When barium monosilicide (space group Cmcm) is calculated with DFT-PBEsol, the phonon-limited resistivity at 300 K along the best direction is 29.03 μΩ cm, the ratio of the highest to the lowest resistivity by direction is 5.82, the phonon-limited resistivity at 77 K by Ziman's formula is 10.50 μΩ cm, the rise of the phonon-limited resistivity with temperature at 300 K is 0.36 % per K, the Drude lifetime of the electrons at 300 K is 19.2 fs and the plasma energy in PBEsol is 2.04 eV.